{"formula": "Ge–Si bond cleavage in Ge(SiH₃)F₂-SiH₃ (a cluster model of SiGe) by F⁻ in aqueous solution", "case": "3 further explicit waters, etchant at 1 mol/L, associative path", "xc": "LC-ωPBE-D3(BJ)/SMD//B3LYP-D4", "remark": "this method missed its lab check; the change with temperature is unreliable; B3LYP-D4 and ωB97M-V disagree, so the saddle may be misplaced; ωB97M-V's barriers for Ge and SiGe are far above those from measured etch rates", "lg(k/s⁻¹) per bond from Eyring theory at 80 °C and c(etchant) = 1 mol/L": -11.1}
{"formula": "Si(SiH₃)₃-H + H₃PO₄ (Si-H cleavage in water, Si cluster model)", "case": "3 further explicit waters, etchant at 1 mol/L, direct path with no adduct", "xc": "ωB97M-V/C-PCM//B3LYP-D4", "remark": "this method missed its lab check; the change with temperature is unreliable", "lg(k/s⁻¹) per bond from Eyring theory at 80 °C and c(etchant) = 1 mol/L": -8.2, "lg(k/s⁻¹) per bond from Eyring theory at 160 °C and c(etchant) = 1 mol/L": -5.9}
{"formula": "hydrolysis of the Si–O bond of Si(CH₃)₃-OSiH₃ (a low-k organosilicate cluster model) in aqueous solution", "case": "3 further explicit waters, in pure water, direct path with no adduct", "xc": "LC-ωPBE-D3(BJ)/SMD//B3LYP-D4", "remark": "this method missed its lab check; the change with temperature is unreliable", "log10 of the Eyring rate constant per bond (s⁻¹) in pure water at 80 °C": -10.8, "log10 of the Eyring rate constant per bond (s⁻¹) in pure water at 160 °C": -7.9}
{"formula": "aqueous cleavage of the Ge-O bond of Ge(GeH3)3-OGeH3 (a cluster model of germanium's native oxide) by OH⁻", "case": "3 further explicit waters, etchant at 1 mol/L, associative path", "xc": "r2SCAN-D4/SMD//B3LYP-D4", "remark": "this method missed its lab check; the change with temperature is unreliable; rough, as its top isn't a saddle", "lg(k/s⁻¹) per bond from Eyring theory at 80 °C and c(etchant) = 1 mol/L": 6.3}
{"formula": "the aqueous cleavage of the In-O bond of In(OH)2(H2O)-OSn(OH)3 (a cluster model of an oxide of In, Ga, Zn or Sn, such as IGZO or ITO) by oxalic acid", "case": "3 further explicit waters, etchant at 1 mol/L, a path on which the metal first binds the new group", "xc": "PBE0-D3(BJ)/SMD//B3LYP-D4", "remark": "this method missed its lab check; the change with temperature is unreliable; the metal has fewer neighbors than in many solids, so may react far more easily than its film; the metal may hold too few waters; ωB97M-V's barriers on metals are below measured ones; forms with a further bridge, which can be much lower, were left out", "lg(k/s⁻¹) per bond from Eyring theory at 80 °C and c(etchant) = 1 mol/L": 5.7}
{"formula": "aqueous cleavage of the Si-N bond of Si(OH)3-NH2 (a cluster model of silicon nitride) by acetic acid", "case": "3 further explicit waters, etchant at 1 mol/L, associative path", "xc": "ωB97M-V/C-PCM//B3LYP-D4", "remark": "this method missed its lab check; the change with temperature is unreliable; ωB97M-V's Si-N barriers are far below those from measured etch rates", "lg(k/s⁻¹) per bond from Eyring theory at 80 °C and c(etchant) = 1 mol/L": 8.4}
{"formula": "Si-O bond breaking by HF₂⁻ (aqueous, SiO_xN_y cluster model Si(NH₂)₂(OH)-OSiH₃)", "case": "3 further explicit waters, etchant at 1 mol/L, associative path", "xc": "PBE0-D3(BJ)/SMD//B3LYP-D4", "remark": "this method missed its lab check; the change with temperature is unreliable; probably overstates the barrier, as another protonated group would leave first", "lg(k/s⁻¹) per bond from Eyring theory at 80 °C and c(etchant) = 1 mol/L": 1.6}
{"formula": "the aqueous oxidation of the Si-H bond of Si(SiH3)2F-H (a cluster model of silicon) by H2O2 with HF", "case": "3 further explicit waters, etchant at 1 mol/L, its parts already together, one-step oxidation", "xc": "LC-ωPBE-D3(BJ)/SMD//B3LYP-D4", "remark": "this method missed its lab check; the change with temperature is unreliable", "log10 of the reaction rate per bond in 1/s from the Eyring equation at 80 °C with the preassociated etchant complex at 1 M": -6.3}
{"formula": "aqueous reaction between HF and SiHF₂-H that breaks the Si–H bond", "case": "3 further explicit waters, etchant at 1 mol/L, associative path", "xc": "PBE0-D3(BJ)/SMD//B3LYP-D4", "remark": "this method missed its lab check; the change with temperature is unreliable", "lg(k/s⁻¹) per bond from Eyring theory at 80 °C and c(etchant) = 1 mol/L": 4.2}
{"formula": "the aqueous cleavage of the Si-N bond of Si(NHSiH3)(NH2)2-NHSiH3 (a cluster model of silicon nitride) by water (helped by H3PO4)", "case": "3 further explicit waters, etchant at 1 mol/L, associative path", "xc": "LC-ωPBE-D3(BJ)/SMD//B3LYP-D4", "remark": "this method missed its lab check; the change with temperature is unreliable; probably overstates the barrier, as another protonated group would leave first; ωB97M-V's Si-N barriers are far below those from measured etch rates", "lg(k/s⁻¹) per bond from Eyring theory at 80 °C and c(etchant) = 1 mol/L": 7.3, "lg(k/s⁻¹) per bond from Eyring theory at 160 °C and c(etchant) = 1 mol/L": 7.8}
{"formula": "cleavage by aqueous HCl of the Zr–N bond in a ZrF₃-NHZr(OH)₃ cluster modeling the oxidized surface of zirconium nitride", "case": "3 further explicit waters, etchant at 1 mol/L, its parts already together, a path on which the metal first binds the new group", "xc": "ωB97M-V/C-PCM//B3LYP-D4", "remark": "this method missed its lab check; the change with temperature is unreliable; the metal has fewer neighbors than in many solids, so may react far more easily than its film; the metal may hold too few waters; ωB97M-V's barriers on metals are below measured ones; forms with a further bridge, which can be much lower, were left out", "log10 of the reaction rate per bond in 1/s from the Eyring equation at 80 °C with the preassociated etchant complex at 1 M": 1.7}
{"formula": "the aqueous cleavage of the Si-N bond of SiCl(OH)2-NHSiH3 (a cluster model of nitride with leftover Cl) by HF", "case": "3 further explicit waters, etchant at 1 mol/L, associative path", "xc": "r2SCAN-D4/SMD//B3LYP-D4", "remark": "this method missed its lab check; the change with temperature is unreliable; ωB97M-V's Si-N barriers are far below those from measured etch rates", "lg(k/s⁻¹) per bond from Eyring theory at 80 °C and c(etchant) = 1 mol/L": 5.6}
{"formula": "Si–N bond-breaking reaction between HF and Si(OH)₂-NH in the Si3N4 model ring Si(OH)₂NH(SiH₂NH)₃ under aqueous conditions", "case": "3 further explicit waters, etchant at 1 mol/L, associative path", "xc": "PBE0-D3(BJ)/SMD//B3LYP-D4", "remark": "this method missed its lab check; the change with temperature is unreliable; ωB97M-V's Si-N barriers are far below those from measured etch rates", "lg(k/s⁻¹) per bond from Eyring theory at 80 °C and c(etchant) = 1 mol/L": 4.0}
{"formula": "Si-N bond-breaking reaction in wet etching of silicon nitride (modeled as a Si(NHSiH₃)₂F-NHSiH₃ cluster) by aqueous HF₂⁻ with NH₄⁺", "case": "3 further explicit waters, etchant at 1 mol/L, its parts already together, associative path", "xc": "LC-ωPBE-D3(BJ)/SMD//B3LYP-D4", "remark": "this method missed its lab check; the change with temperature is unreliable; ωB97M-V's Si-N barriers are far below those from measured etch rates", "log10 of the reaction rate per bond in 1/s from the Eyring equation at 80 °C with the preassociated etchant complex at 1 M": 3.4}
{"formula": "the aqueous cleavage of the Si-Ge bond of Si(OSiH3)3-GeH3 (a cluster model of SiGe under its native oxide) by water", "case": "3 further explicit waters, in pure water, associative path", "xc": "ωB97M-V/C-PCM//B3LYP-D4", "remark": "this method missed its lab check; the change with temperature is unreliable; ωB97M-V's barriers for Ge and SiGe are far above those from measured etch rates", "log10 of the Eyring rate constant per bond (s⁻¹) in pure water at 80 °C": -3.3, "log10 of the Eyring rate constant per bond (s⁻¹) in pure water at 160 °C": -1.9}
{"formula": "reaction of the OH⁻ anion with SiH₂(OH)–SnH₃ (model compound for SiGeSn) that cleaves the Si–Sn linkage in water", "case": "3 further explicit waters, etchant at 1 mol/L, associative path", "xc": "PBE0-D3(BJ)/SMD//B3LYP-D4", "remark": "this method missed its lab check; the change with temperature is unreliable", "lg(k/s⁻¹) per bond from Eyring theory at 80 °C and c(etchant) = 1 mol/L": 4.0}
{"formula": "aqueous reaction in which H₂O₂ oxidizes the germanium cluster model GeH(GeH₃)₂-H at its Ge–H bond", "case": "4 further explicit waters, etchant at 1 mol/L, one-step oxidation", "xc": "LC-ωPBE-D3(BJ)/SMD//B3LYP-D4", "remark": "this method missed its lab check; the change with temperature is unreliable; B3LYP-D4 and ωB97M-V disagree, so the saddle may be misplaced; ωB97M-V's barriers for Ge and SiGe are far above those from measured etch rates", "lg(k/s⁻¹) per bond from Eyring theory at 80 °C and c(etchant) = 1 mol/L": -15.0}